BiCaPd4 [F-43m] | r2SCAN | abs. cross section per particle volume (small sphere in water, 400–700 nm): 18 μm²/μm³ | abs. cross section per particle volume (small sphere in water, 700–1350 nm): 5.6 μm²/μm³
Ag2AuZn [P4/mmm] | r2SCAN | abs. cross section per particle volume (small sphere in water, 400–700 nm): 25 μm²/μm³ | abs. cross section per particle volume (small sphere in water, 700–1350 nm): 1.2 μm²/μm³